First-principles data

crystal; case; functional; remark; result
Ru in place of one Nb atom 4.6 Å below the Nb(110) surface; -; BEEF-vdW on rescaled rev-vdW-DF2 geometries; the same calculation in rev-vdW-DF2 missed its lab check on pure metals; reaction energy ΔE for host + Ru(s) → Ru-substituted host + Nb(s) -1.07 eV
N in place of one Ru atom in the top plane of the Ru(0001) surface; N relaxes off the site; RPBE on rescaled rev-vdW-DF2 geometries; "the same calculation in rev-vdW-DF2 missed its lab check on pure metals; metastable, as the impurity lies lower away from the site"; "substitutional incorporation energy (N source: gaseous NH3 minus 3/2 H2, Ru sink: crystalline Ru) 1.87 eV; segregation energy E_seg with respect to the same type of site at a depth of 4.2 Å (negative if this site is favoured) -2.46 eV"
Cl in place of one Si atom 4.4 Å below the Si-terminated tetragonal WSi2(112) surface; -; BEEF-vdW on rescaled rev-vdW-DF2 geometries; the same calculation in rev-vdW-DF2 missed its lab check on pure metals; substitution energy of Cl for Si (Cl referenced to gas-phase HCl minus ½ H2, Si to solid Si) 4.28 eV
F in place of one Co atom 3.0 Å below the Co/Si-terminated CoSi(100) surface; F relaxes off the site; BEEF-vdW on rescaled rev-vdW-DF2 geometries; "the same calculation in rev-vdW-DF2 missed its lab check on pure metals; the clean slab may be magnetic"; substitution energy with F referenced to HF(g) − ½ H2(g) and Co to ferromagnetic bulk Co 3.45 eV
S in place of one Mo atom 2.4 Å below the Si-terminated Mo3Si(110) surface; -; r2SCAN+rVV10 on rescaled rev-vdW-DF2 geometries; the same calculation in rev-vdW-DF2 missed its lab check on pure metals; "S_Mo defect formation energy with chemical potentials from gas-phase H2S minus H2 for S and the elemental solid for Mo 2.17 eV; segregation energy E_seg with respect to the same type of site at a depth of 4.1 Å (negative if this site is favoured) 0.22 eV"
In in place of one Si atom 2.1 Å below the Ru/Si-terminated CsCl-type RuSi(110) surface; -; BEEF-vdW on rescaled rev-vdW-DF2 geometries; the same calculation in rev-vdW-DF2 missed its lab check on pure metals; "substitutional incorporation energy (In source: gaseous InH3 minus 3/2 H2, Si sink: crystalline Si) 0.38 eV; segregation energy E_seg with respect to the same type of site at a depth of 4.2 Å (negative if this site is favoured) 0.12 eV"
K on Ta's site in amorphous Ta2N; mean over sites; RPBE on r2SCAN geometries; "not checked against measurements; a learned potential made the glass"; substitution energy with bulk K and bulk Ta as reference states 4.09 eV
Cl substituting for one Rh atom at a depth of 4.3 Å in Al/Rh-terminated RhAl(110); -; rev-vdW-DF2; this method missed its lab check on pure metals; substitution energy of Cl for Rh (Cl referenced to gas-phase HCl minus ½ H2, Rh to solid Rh) 5.25 eV
one ruthenium atom incorporated on the aluminum sublattice of IrAl at 4.4 Å below the Al/Ir-terminated (110) face; -; r2SCAN+rVV10 on rescaled rev-vdW-DF2 geometries; the same calculation in rev-vdW-DF2 missed its lab check on pure metals; reaction energy ΔE for host + Ru(s) → Ru-substituted host + Al(s) 4.42 eV
O in place of one Ni atom 3.4 Å below the ferromagnetic Ni(100) surface; O relaxes off the site; BEEF-vdW on rescaled rev-vdW-DF2 geometries; the same calculation in rev-vdW-DF2 missed its lab check on pure metals; "E_sub (O vs. H2O(g) − H2(g), Ni vs. FM solid Ni) 3.04 eV; segregation energy E_seg with respect to the same type of site at a depth of 5.2 Å (negative if this site is favoured) 0.01 eV"
Pd_Si defect in the terminating Si plane of the C54 TiSi2(111) surface; a < b < c setting; RPBE on rescaled rev-vdW-DF2 geometries; "the same calculation in rev-vdW-DF2 missed its lab check on pure metals; the clean surface is partly reconstructed; metastable, as the impurity lies lower away from the site"; "reaction energy ΔE for host + Pd(s) → Pd-substituted host + Si(s) 0.20 eV; segregation energy E_seg with respect to the same type of site at a depth of 4.4 Å (negative if this site is favoured) -0.44 eV"
Zn_Si defect in the topmost plane of the Si-terminated (111) surface of NiSi2; -; r2SCAN+rVV10 on rescaled rev-vdW-DF2 geometries; the same calculation in rev-vdW-DF2 missed its lab check on pure metals; "reaction energy ΔE for host + Zn(s) → Zn-substituted host + Si(s) 0.01 eV; segregation energy E_seg with respect to the same type of site at a depth of 4.6 Å (negative if this site is favoured) 0.42 eV"
Zn_Mo in MoSi2(10-11) (hexagonal, Si termination, site depth 1.2 Å); relaxed Zn position: off-site; r2SCAN+rVV10 on rescaled rev-vdW-DF2 geometries; the same calculation in rev-vdW-DF2 missed its lab check on pure metals; "reaction energy ΔE for host + Zn(s) → Zn-substituted host + Mo(s) 1.87 eV; segregation energy E_seg with respect to the same type of site at a depth of 4.6 Å (negative if this site is favoured) -1.72 eV"
Sc in place of one Si atom in the top plane of the Ni/Si-terminated NiSi(111) surface; axes b < a < c; rev-vdW-DF2; this method missed its lab check on pure metals; "reaction energy ΔE for host + Sc(s) → Sc-substituted host + Si(s) -0.95 eV; segregation energy E_seg with respect to the same type of site at a depth of 4.9 Å (negative if this site is favoured) -1.00 eV"
F_Rh defect 5.2 Å below the Rh(110) surface; -; r2SCAN+rVV10 on rescaled rev-vdW-DF2 geometries; the same calculation in rev-vdW-DF2 missed its lab check on pure metals; substitution energy of F for Rh (F referenced to gas-phase HF minus ½ H2, Rh to solid Rh) 3.45 eV
one indium atom incorporated on the niobium sublattice of NbSi2 at 4.1 Å below the silicon-terminated (10-12) face; -; rev-vdW-DF2; this method missed its lab check on pure metals; substitutional incorporation energy (In source: gaseous InH3 minus 3/2 H2, Nb sink: crystalline Nb) 2.07 eV
Ge in place of one Al atom in the top plane of the Al/Ni-terminated NiAl(110) surface; -; rev-vdW-DF2; this method missed its lab check on pure metals; "reaction energy ΔE for host + Ge(s) → Ge-substituted host + Al(s) 0.25 eV; segregation energy E_seg with respect to the same type of site at a depth of 4.2 Å (negative if this site is favoured) -0.82 eV"
Ru in place of one Ir atom 2.2 Å below the Ir(111) surface; -; RPBE on rescaled rev-vdW-DF2 geometries; the same calculation in rev-vdW-DF2 missed its lab check on pure metals; "reaction energy ΔE for host + Ru(s) → Ru-substituted host + Ir(s) -0.29 eV; segregation energy E_seg with respect to the same type of site at a depth of 4.4 Å (negative if this site is favoured) -0.12 eV"
Ta substituting for one Co atom at a depth of 0.2 Å in Al/Co-terminated CoAl(110); -; BEEF-vdW on rescaled rev-vdW-DF2 geometries; the same calculation in rev-vdW-DF2 missed its lab check on pure metals; Ta_Co defect formation energy (μ_Ta from solid Ta, μ_Co from ferromagnetic bulk Co) 1.62 eV
As in place of one Al atom 5.4 Å below the Al-terminated Al3Ti(110) surface; -; rev-vdW-DF2; this method missed its lab check on pure metals; substitutional incorporation energy (As source: gaseous AsH3 minus 3/2 H2, Al sink: crystalline Al) -1.08 eV
As_Mo defect 2.5 Å below the Mo(111) surface; -; rev-vdW-DF2; this method missed its lab check on pure metals; "substitutional incorporation energy (As source: gaseous AsH3 minus 3/2 H2, Mo sink: crystalline Mo) 0.04 eV; segregation energy E_seg with respect to the same type of site at a depth of 5.2 Å (negative if this site is favoured) 0.20 eV"
one carbon atom incorporated on the tantalum sublattice of Al3Ta at 1.3 Å below the aluminum-terminated (110) face; relaxed C position: off-site; BEEF-vdW on rescaled rev-vdW-DF2 geometries; the same calculation in rev-vdW-DF2 missed its lab check on pure metals; "reaction energy for C substitution on the Ta site, consuming CH4(g) and producing 2 H2(g) and Ta(s) 4.55 eV; segregation energy E_seg with respect to the same type of site at a depth of 4.0 Å (negative if this site is favoured) -0.07 eV"
Ni in place of one Ti atom 1.3 Å below the Al-terminated γ-TiAl(110) surface; indices of the four-atom cell; BEEF-vdW on rescaled rev-vdW-DF2 geometries; the same calculation in rev-vdW-DF2 missed its lab check on pure metals; "energy change on replacing one Ti with Ni (solid Ti and ferromagnetic solid Ni reservoirs) 0.12 eV; segregation energy E_seg with respect to the same type of site at a depth of 4.2 Å (negative if this site is favoured) -0.09 eV"
one molybdenum atom incorporated in delta-phase Ni2Si at the nickel lattice site 4.4 Å below the (100) surface terminated by nickel; crystal axes b, a, c in order of increasing length; r2SCAN+rVV10 on rescaled rev-vdW-DF2 geometries; "the same calculation in rev-vdW-DF2 missed its lab check on pure metals; the clean slab may be magnetic"; Mo_Ni defect formation energy (μ_Mo from solid Mo, μ_Ni from ferromagnetic bulk Ni) 1.20 eV
one gallium atom incorporated on the ruthenium sublattice of RuAl at 4.3 Å below the aluminum-terminated (100) face; -; rev-vdW-DF2; this method missed its lab check on pure metals; substitutional incorporation energy (Ga source: gaseous GaH3 minus 3/2 H2, Ru sink: crystalline Ru) -1.06 eV
substitutional Ga on one Si site 1.9 Å below the Si-terminated TaSi2(10-12) surface; -; BEEF-vdW on rescaled rev-vdW-DF2 geometries; the same calculation in rev-vdW-DF2 missed its lab check on pure metals; "substitutional incorporation energy (Ga source: gaseous GaH3 minus 3/2 H2, Si sink: crystalline Si) -0.52 eV; segregation energy E_seg with respect to the same type of site at a depth of 4.2 Å (negative if this site is favoured) 0.23 eV"
substitutional Ag on the Ta site in amorphous TaC; mean value over the sites sampled; PBEsol on r2SCAN geometries; "not checked against measurements; a learned potential made the glass"; substitution energy with bulk Ag and bulk Ta as reference states 3.44 eV
Ni_Cu defect 1.0 Å beneath the Al-terminated (001) surface of θ-CuAl2; -; RPBE on rescaled rev-vdW-DF2 geometries; the same calculation in rev-vdW-DF2 missed its lab check on pure metals; "energy change on replacing one Cu with Ni (solid Cu and ferromagnetic solid Ni reservoirs) -1.01 eV; segregation energy E_seg with respect to the same type of site at a depth of 3.5 Å (negative if this site is favoured) -0.02 eV"
one germanium atom incorporated on the iridium sublattice of IrSi at 0.6 Å below the silicon-terminated (011) face; b < a < c setting, Ge relaxes off-site; BEEF-vdW on rescaled rev-vdW-DF2 geometries; "the same calculation in rev-vdW-DF2 missed its lab check on pure metals; metastable, as the impurity lies lower away from the site"; reaction energy ΔE for host + Ge(s) → Ge-substituted host + Ir(s) 0.80 eV
Br_Pd defect 2.3 Å below the Pd(111) surface; -; RPBE on rescaled rev-vdW-DF2 geometries; the same calculation in rev-vdW-DF2 missed its lab check on pure metals; "substitution energy of Br for Pd (Br referenced to gas-phase HBr minus ½ H2, Pd to solid Pd) 1.96 eV; segregation energy E_seg with respect to the same type of site at a depth of 4.5 Å (negative if this site is favoured) -0.01 eV"
Ge_Si defect in the topmost plane of the Si-terminated (011) surface of PtSi; crystal axes b, a, c in order of increasing length; r2SCAN+rVV10 on rescaled rev-vdW-DF2 geometries; the same calculation in rev-vdW-DF2 missed its lab check on pure metals; "reaction energy ΔE for host + Ge(s) → Ge-substituted host + Si(s) -0.22 eV; segregation energy E_seg with respect to the same type of site at a depth of 5.1 Å (negative if this site is favoured) -0.69 eV"
Br_Ta defect 2.2 Å below the Ta(110) surface; -; RPBE on rescaled rev-vdW-DF2 geometries; the same calculation in rev-vdW-DF2 missed its lab check on pure metals; "substitution energy of Br for Ta (Br referenced to gas-phase HBr minus ½ H2, Ta to solid Ta) 3.27 eV; segregation energy E_seg with respect to the same type of site at a depth of 4.6 Å (negative if this site is favoured) 0.40 eV"